Calculated properties

(101)-oriented alpha-cristobalite SiO2 with 4.9 Q3 Si-OH surface sites per nm², band of the O-H stretch of weakly hydrogen-bonded OH bonded to Si (the higher in wavenumber of 2 such; 2 modes per cell) at the reacting site before the step O-H* + SiMe3(NMe2) → O-SiMe3* + HNMe2, 1.6 nm² cell; DFT-PBEsol (remark: not checked against measurements; rough, from few k-points); infrared intensity (per cell, summed over both in-plane directions): 790 km/mol